HSE06-D3(BJ)//r2SCAN+rVV10 with a ωB97M-V cluster correction predicts that the reaction O-H* + Al(iBu)3 → O-Al(iBu)2* + isobutane (first ligand exchange) on α-cristobalite SiO2(101) with 4.9 single silanols per nm² (1.63 nm² cell) (remark: not checked against measurements) has an adsorption energy before reaction (negative if bound) of -1.50 eV, a reaction energy (from the separated reactants to the separated products) of -2.68 eV, a reaction energy (from the separated reactants to the adsorbed products, before desorption) of -3.02 eV and a desorption energy of the gaseous product of 0.35 eV.